Simulation summary

* rhombohedral Ge2AlTaO6 (R3, rhombohedral), free-standing 2D crystal, layer number N = 1: vdW-DF-C09 calculated VBM–CBM gap 2.76 eV
* tetragonal Ba2Bi (I4/mmm, tetragonal): DFT-PBEsol volume 42.9 Å³/atom
* Hf3Zr3O2 (P1): MACE-MPA-0 (machine-learned potential) volume 17.8 Å³/atom
* 1T-TaS2: optB88-vdW (remark: doubtful: the cell's symmetry or starting geometry may have kept it from a lower structure) electronic density of states near the Fermi level (within about 0.4 eV) 0.482 states/eV per atom
* HfSn3O8 (P2), N substituting for O (site 4 of 4), 1 in 16: DFT-PBEsol calculated largest energy gap near the Fermi level 1.071 eV, calculated gap between the highest occupied and lowest unoccupied levels 1.071 eV
* Ag2In2Sn (P4/mbm), (100) surface, 12.3 Å film: hybrid DFT (HSE06) E_vac − EF 4.11 eV
* trigonal NbW3S6Se2 (P3m1, trigonal), Se-site Cl (Cl_Se) (site 2 of 2), 1 in every 8 substituted: HSE06+D3(BJ) electronic density of states near the Fermi level (within about 0.4 eV) 0.223 states/eV per atom
* orthorhombic UOs2Si2 (Fmmm, orthorhombic), Si-site As (As_Si), 1 in every 16 substituted: DFT-PBEsol substitution energy E_sub 0.79 eV
* monoclinic Y6ScInN8 (P2/m, monoclinic): DFT (r2SCAN) calculated largest energy gap near the Fermi level 0.888 eV, calculated gap between the highest occupied and lowest unoccupied levels 0.888 eV
* In5Ga3Te2Se6 (P3m1), I substituting for Te (next to 3 In), 1 in 6: HSE06+D3(BJ) calculated largest energy gap near the Fermi level 0.783 eV, calculated gap between the highest occupied and lowest unoccupied levels 0.000 eV
* orthorhombic Pd8GaGe2 (Immm, orthorhombic): hybrid DFT (HSE06) enthalpy of formation -0.64 eV/atom
* hexagonal BaNi3 (P6_3/mmc, hexagonal): vdW-DF3-opt2 electronic density of states near the Fermi level (within about 0.2 eV) 0.951 states/eV per atom
* tetragonal Pd7SnP2Te2 (I4/mmm, tetragonal), Te-site Sb (Sb_Te), 1 in every 4 substituted: DFT-PBEsol substitution energy E_sub 0.16 eV
* monoclinic MgBe2Te3 (Cc, monoclinic), Be-site Au (Au_Be) (site 1 of 2), 1 in every 12 substituted: PET-OMat-S (machine-learned potential) substitution energy E_sub 0.80 eV
* monoclinic MgCd5SeTe5 (Pm, monoclinic), Te-site P (P_Te) (site 1 of 5), 1 in every 10 substituted: hybrid DFT (HSE06) (remark: doubtful: the run may have ended in a false, metastable or unconverged electronic or spin state) substitution energy E_sub 2.07 eV
* La3Pt4Zn4 (C2/m), Ga substituting for Zn, 1 in 12: DFT (r2SCAN) substitution energy E_sub -0.41 eV
* (110) tetragonal ScBiSe surface (P4/nmm, tetragonal), 5.4 Å thick: DFT-PBEsol (remark: doubtful) electronic density of states near the Fermi level (within about 0.2 eV) 0.577 states/eV per atom
* tetragonal Hf3Si2 (P4/mbm, tetragonal), Hf-site Y (Y_Hf) (6-fold site), 1 in every 18 substituted: DFT (LDA) electronic density of states near the Fermi level (within about 0.4 eV) 0.695 states/eV per atom
* tetragonal Y2Pd6B (P4/mmm, tetragonal), neutral Y vacancy (V_Y), supercell of 36 atoms: HISS electronic density of states near the Fermi level (within about 0.4 eV) 0.231 states/eV per atom
* (110) monoclinic Ta2SnO6 surface (C2/m, monoclinic), 7.1 Å thick: hybrid DFT (HSE06) (remark: doubtful: the cells may differ in a second way, such as a distortion that only some of them made, so their differences needn't come from the stated change) surface energy 0.49 J m-2
* (100) tetragonal TaW6 surface (I4/mmm, tetragonal), 7.9 Å thick: hybrid DFT (HSE06) (remark: doubtful: it includes the strain energy of another functional's geometry) surface energy 4.51 J m-2
* Ga3AlAs3Sb (R3m), (11-20) surface, 6.1 Å film: HSEsol electron affinity 4.73 eV
* Fe5Al8 (I-43m), Pd substituting for Fe (12-fold site), 1 in 10: DFT (LDA) substitution energy E_sub -0.40 eV
* cubic Ti6Ir7Al16 (Fm-3m, cubic), Ir-site Rh (Rh_Ir) (site 2 of 2), 1 in every 7 substituted: r2SCAN+rVV10 electronic density of states near the Fermi level (within about 0.4 eV) 0.512 states/eV per atom